According to optB86b-vdW, VSi₂C₃ [#36] (Cmc21 configuration, 44% heteroatomic pairs) has a density of states within about 0.4 eV of the Fermi level of 0.409 states/eV per atom, a spin polarisation near the Fermi level of 46.09 % and a largest spin moment on one atom of 0.859 μB. According to DFT (PBEsol), Ge₃SnSe₂Te₂ [#99] (uniaxially strained by -1.6% along [110]) has an energy relative to the unstrained cell of 3.540 meV/atom and a uniaxial stress, positive in tension of -2.802 GPa. According to RPA@r2SCAN, BiTe [F-43m] has an energy relative to the rocksalt structure of 366.6 meV/atom. At the r2SCAN meta-GGA level, TaW₃ [#71] (under biaxial strain of -1.5% in the (100) plane) shows a longest distance from W to its first shell of neighbours of 2.780 Å and a strain normal to the (100) plane of 1.165 %.